Computed values

formula & symmetry & system & theory & remark & result \\
\hline
amorphous GeS2 & - & reaction Ge-S + HCl → Ge-Cl + H-S of one molecule with one Ge-S bond, at one 2.35 Å bond picked for a low transition state, with the attacked Ge bonded to 2 S, and the leaving S to 2 Ge at an angle of 83° to the bond & r2SCAN+rVV10 & barely checked against measurements; a learned potential made the glass; probably about 0.2 eV too low, to judge by coupled cluster on molecules; next to no barrier is left with zero-point energy; the attacked bond doesn't fully break & E$_{TS}$ − E(lowest state of the molecule beside the bond) 0.05 eV \\
MgZn3Se4 & P-43m & Ag on Zn's site, an ordered alloy & DD-RSH-CAM & - & d$_{NN}$(Ag–Se) at q = +1 2.55 Å; displacement of Ag from the lattice site in charge state +1 0.06 Å; d$_{NN}$(Ag–Se) at q = 0 2.58 Å; displacement of Ag from the lattice site in charge state 0 0.00 Å; d$_{NN}$(Ag–Se) at q = -1 2.60 Å; displacement of Ag from the lattice site in charge state -1 0.00 Å \\
reaction N2H4* → 2 NH2* on Ru(10-15) precovered with 1.2 dmpd per nm² & - & 1.69 nm² cell, dmpd: 2,4-dimethylpentadienyl & rev-vdW-DF2 & - & length of the breaking N-N bond at the TS 1.86 Å; ν$_{imag}$ of the transition state (magnitude, slab frozen) 462 cm⁻¹; net charge on the adsorbate at the saddle point (Bader partitioning) -0.10 e; E$_{ZPE}$(TS) − E$_{ZPE}$(IS) -0.12 eV \\
interstitial O atom in the vicinity of the a-HfO$_{2}$/a-InGa$_{3}$Zn$_{2}$O$_{8}$ interface & - & 0.7 Å from interface 1 on the amorphous HfO$_{2}$ side, bonded to 1 O when charged +2 and to 2 Hf + 2 Zn when charged -2, E$_{F}$ at the valence-band top of amorphous InGa$_{3}$Zn$_{2}$O$_{8}$, relative to molecular O$_{2}$ & HISS & one site in one model; includes a wider rearrangement of the stack; not checked against measurements & E$_{form}$(q = -1) 3.41 eV; E$_{form}$(q = -2) 5.48 eV \\
Mo/o-Hf$_{0.5}$Zr$_{0.5}$O$_{2}$/Mo stack in short circuit ((001)-oriented Pca2_1 film, (110)-oriented metal) & - & 8 cation planes thick, ordered alloy, bcc Mo strained to fit the film, abrupt single-domain model, polarization counted from cubic fluorite, with 1/2 H added for each outermost cation at its top interface, at the top electrode & RPBE on r2SCAN+rVV10 geometries & the same calculation in r2SCAN+rVV10 missed its lab check; includes any change in the interface's bonding & change in electron barrier height on polarisation reversal (pointing away from the electrode minus towards it) -0.41 eV \\
BaTiO$_{3}$ perovskite with 2 Nd on Ba sites and 1 barium vacancy per 8 f.u. & - & lowest-energy config. found, stress = 0, SG P4mm, pseudocubic a ≤ b ≤ c & r2SCAN+rVV10 & this method missed its lab check; the cell is polar, so this may be a frozen ferroelectric's response & a-axis soft-mode frequency 42 cm⁻¹; soft-mode frequency along the b axis 42 cm⁻¹; c-axis soft-mode frequency 81 cm⁻¹; soft-mode fraction of the ionic dielectric constant along a 0.90; soft-mode dielectric strength normalised to the sum over all polar phonons (E ∥ b) 0.90; relative weight of the soft mode in the phonon part of the permittivity (E ∥ c) 0.17 \\
h-boron nitride & - & oxygen–oxygen defect pair ($\mathrm{O_{N}}$–$\mathrm{O_{N}}$), charge state 0, C1 symmetry, experimental lattice parameters & HSE06 & - & mean O–B distance over 2 neighbors of the defect O with the longer nearest-B distance 1.378 Å; ⟨d(O–B)⟩ (2 neighbors, defect O with the smaller minimum O–B distance) 1.379 Å \\
α-cristobalite SiO$_{2}$(101) surface with 4.9 single silanol groups/nm² & - & reaction O-SiH(NMe2)2* + H2O → O-Si(NMe2)2(OH)* + H2 (co-reactant's ligand exchange; following O-H* + SiH(NMe2)3 → O-SiH(NMe2)2* + HNMe2; the grafted Si is bonded to one O of the surface), A$_{cell}$ = 1.63 nm² & HSE06-D3(BJ)//r2SCAN+rVV10 & r2SCAN+rVV10 missed its lab check on barriers; a higher saddle may lie on the way & E$_{act}$ (adsorbed reactants → TS) 1.77 eV; E(TS) − E(separated reactants) 1.09 eV; reverse barrier from the adsorbed products 1.67 eV \\
magnesium oxide & Fm$\bar{3}$m & carbon-on-oxygen substitution, charge +4, C3v symmetry, local vibrational mode: the 2nd highest of 2, 2-fold degenerate & RPBE at r2SCAN's lattice & its lab check passed, but had no case like this & harmonic vibrational wavenumber 844 cm⁻¹ \\
wurtzite CdS (P63mc) with I on 2.78% of the S sites (5.5×10²⁰ cm⁻³) & - & periodic array of neutral dopants, at the undoped r2SCAN+rVV10 lattice, no spin-orbit coupling & TASK on r2SCAN geometries & the same calculation in HSE06 missed its lab check & rigid-band blue shift of the absorption edge of the undoped host at the same electron density 0.967 eV; electron effective mass from the plasma frequency (undoped host, rigid bands, same n) 0.396 m_0; unscreened ħω_p (undoped host, rigid bands, same electron concentration) 1.39 eV \\
F-covered cubic TaN(100) at a coverage of 20.8 F atoms/nm², starting from the clean surface & - & reaction HF(g) → F(surface) + 1/2 H2(g), 0.77 nm² slab cell & rev-vdW-DF2//r2SCAN+rVV10 & not checked against measurements; a rebuilt layer, which a real surface needn't reach; r2SCAN+rVV10's magnetism here may be an artefact; the slab may be too thin; the starting surface has a lower form & ΔE$_{r}$ averaged over coverage from 0 to this value -1.60 eV \\
Ti2AlN & P63/mmc & Au migration by the interstitial mechanism & r2SCAN & - & magnetic moment of Au at the transition state 0 μ_B; transition-state relaxation volume 16.3 Å3; d$_{min}$(Au-Al) at the TS 2.31 Å; d$_{min}$(Au-Ti) at the TS 2.68 Å \\
bilayer of BiTeBr (Te-Bi-Br from the bottom) on BiTeBr (Br-Bi-Te from the bottom) in AcB CbA stacking & - & sites labeled bottom to top, uppercase for anions and lowercase for cations & rev-vdW-DF2 & not checked against measurements & ω$_{shear}$ (rigid layers) 11.1 cm⁻¹; rigid-layer breathing mode frequency 23.1 cm⁻¹ \\
amorphous In-Zn oxide (In:Zn = 1:2) & - & O atom (bonded to 4 In; 3.43 Å from the defect) at an O vacancy holding two H (charge 0; as two H on metals; the missing O was bonded to 2 In and 2 Zn; nearest metals Zn at 1.9 Å, In at 2.4 Å, Zn at 2.6 Å, In at 2.8 Å and Zn at 3.0 Å) & HSE06 on r2SCAN geometries & such values missed their lab check; a learned potential made the glass & ¹⁷O NMR quadrupolar coupling parameter C_Q 2.27 MHz \\
hydroxylated α-Al2O3(0001), with 15.3 bridging OH per nm², then modified (added HF: 0.7 per nm²) & - & recoil ejection of F from the surface, F sitting 3.22 Å below the top atom, 2-fold coordinated to substrate Al, kicked straight out along the normal, lateral cell area 1.37 nm², 0 K & r2SCAN+rVV10 on r2SCAN geometries & not checked against measurements & ΔE for removal of neutral F to infinity (all atoms frozen) 7.83 eV \\
hydroxylated (0001) surface of wurtzite ZnO with 5.6 bridging OH groups per nm² & - & surface Zn atom (bonded to 3 O, and to O of the adsorbate; 1.4 Å below the adsorbate-free surface's top heavy atom) beside the adsorbed product of the step OH* + MeOH → OMe* + H2O, coverage 0.92 × 10¹⁴ cm⁻² & PBEsol ΔSCF on r2SCAN+rVV10 geometries & the slab has an unscreened polarization field; the slab's own field lowers the top's lines by roughly 0.2 eV against the substrate's; its calibration, in a metal, may not carry over; the product may have lower forms & Zn 2p3/2 binding energy (referenced to the vacuum level of the adsorbate-free surface, calibrated to one measured line) 1024.29 eV \\
amorphous SiBCN with 8% H (modelled as Si28B24N54C8H10) & - & reaction B-N + CH3OH → B-OCH3 + H-N of one molecule with one B-N bond, at one 1.45 Å bond picked for a low transition state, with the attacked B bonded to 3 N, and the leaving N to 1 H and 2 B at angles of 104° and 118° to the bond, in the product & r2SCAN+rVV10 & the glass is a bond-switching model; the attacked bond doesn't fully break & B(attacked)–N(leaving) distance 1.60 Å; B–O_mol distance at the attacked B 1.47 Å; O–H distance (O from the molecule, H the transferred atom) 2.57 Å; distance between the leaving N and the transferred H 1.04 Å \\
a-In–Ga–Zn–O with cation ratio In:Ga:Zn = 1:2:1 & - & Ga atom (bonded to 4 O; 2.46 Å from the defect) at an O vacancy holding two H (charge +2; as one H on metal and a hydroxyl; the missing O was bonded to 2 Ga and 1 Zn; nearest metals Ga at 1.6 Å, Zn at 2.7 Å, Ga at 2.8 Å, Ga at 2.8 Å and Ga at 3.1 Å) & HSE06 on r2SCAN geometries & such values missed their lab check; a learned potential made the glass; the sign means little, as η is near 1 & ⁷¹Ga quadrupolar coupling constant C_Q -22.4 MHz \\
gaseous NbF5(OMe2) & - & name: (dimethyl ether)pentafluoroniobium & ωB97M-V without VV10//ωB97X-D3(BJ) & not checked against measurements & rotationally averaged electronic polarisability in the static limit 10.8 Å3 \\
a-In–Ga–Zn–O with cation ratio In:Ga:Zn = 1:4:1 & - & O atom (bonded to 1 In and 2 Ga; 3.00 Å from the defect) at an O vacancy (charge +2; the missing O was bonded to 2 Ga and 1 Zn; nearest metals Ga at 2.3 Å, Zn at 2.4 Å, Ga at 2.6 Å, Ga at 3.5 Å and Ga at 3.6 Å) & HSE06 on r2SCAN geometries & such values missed their lab check; a learned potential made the glass & ¹⁷O NMR quadrupolar coupling parameter C_Q 5.12 MHz \\
diffusion of the pair of substitutional Mn and a vacancy on Al sites along the (112)[1-10] symmetric tilt grain boundary in θ-CuAl2 & - & - & r2SCAN & not checked against measurements; the defect's lowest form includes an antisite, and might come apart; a path might leave an antisite behind; a lower path may exist & migration barrier along [1$\bar{1}$0] 1.40 eV; migration barrier along [11$\bar{1}$] 1.40 eV; lowest activation energy for migration along the boundary minus that in the bulk 0.57 eV; migration barrier in the easiest direction minus the bulk's, plus the segregation energy -0.46 eV \\
hexagonal lanthana & - & vanadium-on-lanthanum substitution, M$_{tot}$ = 3 μ_B at q = -1, M$_{tot}$ = 4 μ_B at q = -2, metastable state at q = -1 & r2SCAN & it has rearranged away from the named sites; the host also self-traps holes; such values missed their lab check & 0 K emission peak width (FWHM) for capture of a VBM hole by the -2 charge state 0.48 eV \\
Ga$_{2}$O$_{3}$ in the amorphous state & - & O atom (bonded to 3 Ga; 2.46 Å from the defect) at an O vacancy holding one H (charge +1; as H on metal; the missing O was bonded to 3 Ga; nearest metals Ga at 1.8 Å, Ga at 2.1 Å, Ga at 2.4 Å, Ga at 3.2 Å and Ga at 3.5 Å) & r2SCAN & such values missed their lab check; a learned potential made the glass & ¹⁷O NMR quadrupolar coupling parameter C_Q 5.86 MHz; quadrupole asymmetry parameter η 0.26 \\
Zn at the coincidence interface of Mo(110) with two sheets of graphene & - & 1 solute per 1.12 nm², 16:22 surface-cell coincidence, twist 6.2°, graphene strain -0.1% and -2.6% & RPBE+D4 & the same calculation in r2SCAN missed its lab check; an idealized interface, with no sites tried inside the graphene; its dispersion energy is unsure; its electronic state is unsure & effect of solute on work of separation, per solute atom, Rice-Wang (positive = cohesion-enhancing, negative = embrittling), Mo-side fracture surface carrying the solute -0.32 eV \\